DFT results

When a C atom (in C4H10AlO; bonded to H, O and 2 C) of the adsorbed product of the step O-H* + AlMe2(OiPr) → O-AlMe(OiPr)* + CH4 on hydroxyl-covered hexagonal La₂O₃(0001) bearing 10.0 OH groups per square nanometer (θ = 0.83 nm⁻²) is calculated with r2SCAN ΔSCF on r2SCAN+rVV10 geometries (remark: not checked against measurements; one of several forms of this termination; the surface is metastable, as it has a lower form; the product may have lower forms; a little less sure, as it converged slowly), the C 1s BE shift from gas-phase DMAI (reference atom: C bonded to H, O and 2 C) is -1.53 eV and the final-state relaxation contribution to the C 1s core-level shift, referenced to C bonded to H, O and 2 C in the free AlMe2(OiPr) molecule is -1.02 eV.

When Bi migration by the vacancy mechanism in Au (Fm-3m) (on Au's site, paired with a vacancy of Au) is calculated with PBEsol on r2SCAN geometries (remark: not checked against measurements), the activation energy for migration in three dimensions is 0.64 eV, the highest saddle-point energy for solute jumps, relative to the most stable solute–vacancy pair is 0.47 eV and the impurity–vacancy binding energy (positive if attractive) is 0.26 eV.

When a pair made of a Si monovacancy and a S substitutional on C (V(Si)–S(C)) in 4H-CSi (P6₃mc, hexagonal) (polytype 4H, defect charge -2, positions: Si (4-fold C coordination, 1.88-1.89 Å) and C (4-fold Si coordination, 1.88-1.90 Å)) is calculated with r²SCAN (remark: such values missed their lab check), the initial-state C 1s core-level binding energy shift relative to the pristine crystal, averaged over 2 atoms at 2.4 Å from the defect center (lower value of 2 inequivalent site types at that distance) is -2.41 eV and the initial-state C 1s core-level binding energy shift relative to the pristine crystal for an atom 2.4 Å from the defect center (higher value of 2 inequivalent site types at that distance) is -2.29 eV.

When Li on Mg's site in MgO (Fm-3m) (charge +1, spin 1, about Cs symmetry, nucleus: O with 6 Mg at 2.06 to 2.13 Å, 2.95 Å from the atom with the most spin, mean of 2 alike) is calculated with HSE (remark: HSE06, which gave the structure, may spread the hole too far), the ¹⁷O hyperfine coupling (A_xx + A_yy + A_zz)/3 is -0.82 MHz, the ¹⁷O anisotropic hfi parameter (A∥ − a)/2 is -3.00 MHz, the quadrupolar coupling constant χ of oxygen-17 is -0.79 MHz, the electric field gradient asymmetry parameter is 0.44, the spin density integrated over the atom's Voronoi cell is 0.033 electrons and the net s-electron spin within the atom's projector augmented-wave sphere is 0.001 electrons.

We ran r2SCAN+rVV10 on rev-vdW-DF2 geometries on an ordered monolayer of the thiol C6H6S (R-SH → RS* + ½ H2, R = phenyl) on clean θ-TaN(0001) slab terminated in Ta (remark: not checked against measurements; the uncoated surface has a lower, rebuilt form; a small difference, which magnifies errors; at one density or more, a ring has leant over, and binds through its carbons) and found that its reaction energy per additional molecule as coverage goes from 3.36 to 3.84 nm⁻² (negative if favourable) is -3.1 eV and its reaction energy per additional molecule as coverage goes from 3.84 to 4.48 nm⁻² (negative if favourable) is -0.8 eV.

When an O atom (neighbours Ga at 1.83 Å (which has 3 O), Ga at 1.88 Å (4 O), In at 2.47 Å (6 O); 3.23 Å from the defect) at an O vacancy (charge +1; the missing O was bonded to 1 In and 2 Ga; nearest metals Ga at 1.8 Å, In at 2.0 Å, Ga at 2.2 Å, Zn at 3.0 Å and In at 3.2 Å) in amorphous In-Ga-Zn oxide (In:Ga:Zn = 2:3:1) is calculated with r²SCAN (remark: not checked against measurements; a learned potential made the glass; this form is never the stable one in HSE06), the isotropic hyperfine interaction constant of the ¹⁷O nucleus is -46.4 MHz, the principal ¹⁷O hyperfine coupling constant of smallest magnitude is -36.1 MHz, the principal ¹⁷O HFCC (middle in magnitude) is -36.3 MHz and the ¹⁷O hyperfine principal value (largest in magnitude) is -66.8 MHz.

When a Si atom (bonded to 2 O at 1.63 Å, 1 N at 1.71 Å and 1 S at 2.10 Å; bonded to the added S; 2.7 Å into the amorphous Si4O5N2 from the interface) at an N dangling bond (backed by two Si) with S in place of the N (charge 0; 4.0 Å into the amorphous Si4O5N2 from the interface) in a stack of Si4O5N2 on Si(001) is calculated with PBEsol ΔSCF on HSE06 geometries (remark: atoms' shifts narrowly missed their lab check; one small model of the interface; the frozen core made Si's shifts 12% too large in test molecules; includes this model's interface dipole), the Si 2p CLS vs. the average BE inside defect-free Si is 2.77 eV, the Si 2p ΔBE (initial-state part, ref. mean BE inside the Si without the defect) is 1.25 eV and the final-state shift ΔE_FS(Si 2p) from the mean line inside defect-free Si is 1.52 eV.

When the band of the in-plane vibration of H bonded to three Ir (the 3rd highest in wavenumber of 3 such; one mode per cell) at the reacting site after the step SiH3* → SiH2* + H* (earlier: SiH4 dissociates at its bond to H) on uncovered (111) face of iridium (computational cell 1.0 nm² in area) is calculated with r2SCAN+rVV10 (remark: not checked against measurements; one H had left the Si atom beforehand, which the equation doesn't show; the product may have lower forms), the infrared band strength per cell for out-of-plane polarisation is 0.0 km/mol.

When the cleavage of the Si-H bond of SiH₂(CH₃)-H (a cluster model of hydrogen-rich SiC or SiCO) by HF₂⁻ in aqueous solution (3 extra explicit H2O, [etchant] = 1 M, direct, adduct-free alternative to the lowest pathway found) is calculated with PBE0-D3(BJ)/SMD//B3LYP-D4 (remark: this method missed its lab check), the Gibbs free energy barrier at 25 °C (largest rise from the reactants or any preceding minimum) is 89.6 kJ mol⁻¹.

We ran transition-state theory with Eckart tunneling on r2SCAN-D4//ωB97X-D3(BJ) on the oxidative addition of HI to Rh(C₂H₄)₂(acac) in the gas phase, giving RhH(C₂H₄)₂(acac)I (acac: acetylacetonate) (remark: the same calculation in ωB97M-V missed its lab check on rates; part of the path wasn't followed, so the barrier may be higher; may be far slower at low pressure) and found that its log10 rate constant (cm3 molecule-1 s-1, 100 °C, high-P limit) is -12.2, its log10 rate constant (cm3 molecule-1 s-1, 200 °C, high-P limit) is -12.5, its log10 rate constant (cm3 molecule-1 s-1, 300 °C, high-P limit) is -12.7 and its log10 rate constant (cm3 molecule-1 s-1, 400 °C, high-P limit) is -12.8.

When an In atom (bonded to 5 O; to 6 O without the defect; 2.62 Å from the defect) at an O vacancy (charge 0; the missing O was bonded to 3 In; nearest metals In at 1.9 Å, In at 2.0 Å, In at 2.6 Å, Ga at 2.7 Å and Ga at 3.2 Å) in amorphous phase of In-Ga-Zn-O with 2:1:3 cation stoichiometry is calculated with LAK on r2SCAN geometries (remark: such values missed their lab check, which had only other elements; a learned potential made the glass), the QCC C_Q for In-115 is 260 MHz.

When diffusion of the substitutional Ru–V_Al complex along the [11̄0]-axis Σ3 (112) symmetric tilt grain boundary of RhAl (CsCl type) is calculated with GGA-PBEsol (remark: not checked against measurements; the defect's lowest form includes an antisite, and might come apart; a path might leave an antisite behind; not relaxed in its magnetic state), the energy barrier to migration along [111̄] is 3.08 eV.